DFT results

An O atom (bonded to 2 Ga and 1 Zn at 1.83 to 1.99 Å) in a-InGaZnO4 model prepared by cooling at 3 K/ps (defect-free, quenched sample 3) was studied in HSE06 on r2SCAN geometries (remark: such values missed their lab check; a learned potential made the glass), where its C_Q(¹⁷O) equals 4.14 MHz.